First-principles data

With r2SCAN, we obtain for CaAlF5 [P21/c] an electron mass (along c) of 0.57 m_e, an electron mass (along b) of 0.58 m_e and an electron mass (normal to the bc plane) of 0.59 m_e. Calculations on C10H12AgN7O3 [P-1] with r²SCAN+rVV10 yield an electron mass (at 15° from [1−10]) of 25 m_e. With r²SCAN+rVV10, we obtain for NaTlAg2Te2 [P-3m1] an electron mass (in the ab plane) of 0.076 m_e and an electron mass (along c) of 0.70 m_e. Calculations on Mn3FeCl8 [C2/m] with r²SCAN+U+rVV10 yield an electron mass (along b) of 1.6 m_e.